Calculated properties

Crystal; Symmetry; System; Method; net spin moment [μB/atom]
TiTaNiGa5; P4/mmm; on the lattice of TiTaNiAl5; vdW-DF; 0.08
cubic Co2NiAl intermetallic; Fm-3m; -; WC; 0.58
tetragonal LaFe4Al8 intermetallic; I4/mmm; alternating spin-up and spin-down (110) planes; LDA; 0.00
cubic TiNbMn4 intermetallic; F-43m; -; PBEsol; 0.35